We ran r²SCAN+rVV10 on C16H16CuN4O8 (space group P-1) and found that its Bader volume averaged over N sites is 13.9 Å^3, its Bader volume averaged over H sites is 3.9 Å^3, its Bader volume averaged over Cu sites is 9.3 Å^3, its Bader volume averaged over C sites is 8.9 Å^3 and its Bader volume averaged over O sites is 16.6 Å^3.

We ran DFT (r2SCAN) on Na3 P1 S3 (space group P213, no. 198) and found that its cell volume per atom is 21.8 Å^3/atom.